Computed values

Within revPBE, LuVCd (Fmm2, #42) is found to have a DOS within ~0.4 eV of E_F of 0.599 states/eV per atom and a max. atomic spin moment m_s of 2.627 Bohr magnetons.
ordered Zr0.25Ti0.75Si2 (C222, #21) was studied in DFT-LDA, where its DOS within ~0.4 eV of E_F equals 0.360 states/eV per atom.
W3ReS8 (Pmm2, #25) (-1.2% [001] uniaxial strain) was studied in DFT-LDA, where its DOS within ~0.4 eV of E_F equals 0.228 states/eV per atom.
LaMn2Li3 (P6/mmm, #191) was studied in DFT (PBE), where its DOS within ~0.4 eV of E_F equals 0.759 states/eV per atom and its max. atomic spin moment m_s equals 3.568 Bohr magnetons.
In experiments on FeGe2 (I4/mcm), the ordered moment is 1 μB (for Fe, 4.2 K, approximate). Within DFT (PBE), FeGe2 (Fmmm) is found to have a DOS within ~0.4 eV of E_F of 0.458 states/eV per atom and a max. atomic spin moment m_s of 1.450 Bohr magnetons.
Within DFT (PBEsol), PrCrSe3 (Pm-3m, #221) is found to have a DOS within ~0.4 eV of E_F of 1.644 states/eV per atom and a max. atomic spin moment m_s of 2.669 Bohr magnetons.
Co8SiGe3 (Imm2) (at 4 GPa) was studied in DFT-LDA, where its DOS within ~0.4 eV of E_F equals 1.133 states/eV per atom.
ordered Ge0.75Si1.25C (Pm, #6) (-1.6% isotropic strain within the (100) plane) was studied in r2SCAN meta-GGA, where its DOS within ~0.4 eV of E_F equals 0.166 states/eV per atom and its average in-plane normal stress (+ tensile, − compressive) equals -3.691 GPa.
HfTa3Nb2N6 (P3m1, #156) (constrained to the HfZr3Nb2N6 lattice) was studied in DFT (PBEsol), where its DOS within ~0.4 eV of E_F equals 0.423 states/eV per atom.
Within DFT (PBE), Sn6Pb5Si (P1) is found to have a DOS within ~0.4 eV of E_F of 0.238 states/eV per atom.
Within PBE+D3(BJ), NbW2MoSe8 (Pmm2) (-3.6% uniaxial strain along [001], other dimensions held) (remark: doubtful: the average over energy may be far from the value at the Fermi level itself, and can even change the other way) is found to have a DOS within ~0.4 eV of E_F of 0.282 states/eV per atom.
TiMoSe2Te2 (Pm, #6) (at 0.5 gigapascals) was studied in DFT-LDA, where its DOS within ~0.4 eV of E_F equals 0.619 states/eV per atom.
Within DFT (PBEsol), TaW3Si8 (I4/mmm, #139) (+2% [001] uniaxial strain) is found to have a DOS within ~0.4 eV of E_F of 0.238 states/eV per atom.
Within r2SCAN+rVV10, ordered NbS0.25Se1.75 (P3m1, #156) (remark: doubtful) is found to have a DOS within ~0.4 eV of E_F of 0.672 states/eV per atom.
manganese(III) orthophosphate (Cmcm, #63) (-1% isotropic strain within the (001) plane) was studied in DFT (PBE), where its DOS within ~0.4 eV of E_F equals 0.133 states/eV per atom, its electron spin polarization in an energy window around E_F equals 99.88 %, its max. atomic spin moment m_s equals 3.669 Bohr magnetons, its strain energy equals 1.924 meV per atom and its average in-plane normal stress (+ tensile, − compressive) equals -2.348 GPa.
Within r2SCAN+SOC, Ti3TaSi8 (Cm, #8) (+3.6% [010] uniaxial strain) is found to have a DOS within ~0.4 eV of E_F of 0.304 states/eV per atom.